Calculated properties

[MACE-MPA-0 (machine-learned potential)] (010) PdNiGeSi surface [Pmc21, No. 26], 17.7 Å slab: surface energy = 1.40 J/m2